{"compound": "Cs2NbHO3", "space_group": "Cm", "method": "DFT (r2SCAN)", "volume [Å³ per atom]": 18.8}
{"compound": "Rb2OsO4", "space_group": "I4/mmm", "method": "r2SCAN+rVV10", "remark": "the magnetic order is undecided", "magnetic moment [μB per atom]": 0.18}
{"compound": "CrFeCoB4", "space_group": "Imm2", "method": "DFT (PBE)", "formation energy [eV per atom]": -0.41}
{"compound": "KLiCoS2", "space_group": "P21/c", "method": "DFT (r2SCAN)", "volume [Å³ per atom]": 20.2}